Al3GaC2O2 (Fmm2) was studied in RPA@r2SCAN, where its energy of mixing from Al2CO and Ga2CO in the P-4m2 structure equals -10.52 meV/atom.